1. MnNiP (space group P-62m, No. 189): SevenNet-l3i5 (machine-learned potential) enthalpy of formation -0.59 eV/atom
2. RuV2NbO8 (space group Cm, No. 8), +2.25% uniaxial deformation along [001]: DFT (PBE) density of states within about 0.4 eV of the Fermi energy 0.329 states/eV per atom, spin polarization near the Fermi level 49.19 %, largest local spin magnetic moment μ_spin 0.819 μB
3. HgMnTe2 (space group P-3m1, No. 164): r2SCAN meta-GGA net spin moment 0.77 Bohr magnetons per atom
4. Sn3C2Ge (space group I-4m2, No. 119): PET-OMat-S (machine-learned potential) mean atomic volume 20.4 Å³/atom
5. VRu2IrO8 (space group Imm2, No. 44), P = 10 GPa: r2SCAN meta-GGA mean atomic volume 10.0 Å³/atom
6. RuNi (space group P4/mmm, No. 123), in the RuIr lattice: DFT (PBEsol) nearest-neighbor distance averaged over all atoms 2.683 Å, average nearest-neighbor distance at the 12-coordinate Ni site 2.685 Å
7. Ga3AlAs4 (space group R3m, No. 160), -1% uniaxial deformation along [1-100]: PET-MAD-S 1.6 (machine-learned potential) strain energy 0.724 meV per atom, applied uniaxial stress (σ > 0 for tension) -1.039 GPa
8. SrAl2ZrO6 (space group P4/mmm): HSE03 calculated bandgap energy 2.82 eV
9. HfNiGe2 (space group Pmc21), +1.5% biaxial strain in the (001) plane, other dimensions held: DFT (PBE) nearest-neighbor distance averaged over all atoms 2.523 Å, distance from nickel to the closest atom in its first coordination shell 2.424 Å, longest center-to-vertex distance in the Ni coordination polyhedron 2.574 Å
10. TiTaO4 (space group Cmmm, No. 65), in the YTaO4 lattice: WC density of states within about 0.2 eV of the Fermi energy 0.640 states/eV per atom, spin polarization near the Fermi level 84.57 %, largest local spin magnetic moment μ_spin 0.780 μB
11. PbSi2CGe2 (space group P3m1, No. 156), in the HfSi2CGe2 lattice: r2SCAN meta-GGA density of states within about 0.2 eV of the Fermi energy 0.246 states/eV per atom
12. Cd2Sn2C3 (space group R3m, No. 160): SevenNet-l3i5 (machine-learned potential) (remark: without LO-TO splitting) ω_max(Γ) 544 cm-1
13. NiPtF6 (space group R-3, No. 148), +1.5% (0001) biaxial strain: LDA+U net spin moment 0.25 Bohr magnetons per atom [expt.: unstrained NiPtF6 (LiSbF6 type, R-3): saturation moment per atom 0.136 μB (4.2 K, magnetization vs 1/H)]
14. In3AlSb4 (space group P3m1, No. 156): PW91 (remark: doubtful: it includes the strain energy of another functional's geometry) enthalpy of formation -0.11 eV/atom
15. GaAlAs2 (space group P3m1), at 2 GPa: PBE+D4 CBM effective mass 0.07 m_e
16. Ti2N2FBr, nanosheet, +1.5% equibiaxial in-plane strain: PET-OMat-S (machine-learned potential) (remark: without LO-TO splitting) ω_max(Γ) 606 cm-1